{"compound": "monoclinic ZrO2", "space_group": "P21/c", "system": "Ti on Zr's site next to a vacancy of O, charge +1, spin 1/2, on the O site with 3 Zr at a mean 2.09 Å, about C1 symmetry, nucleus: Ti with 6 O at 1.95 to 2.33 Å, part of the defect and with the most spin", "method": "DD-PBE0 on HSE06 geometries", "remark": "transition-metal guests' couplings missed their lab check; the orbital term is left out, and may be large", "axial component of the ⁴⁷Ti hyperfine tensor, (A∥ − a_iso)/2 [MHz]": 15.9}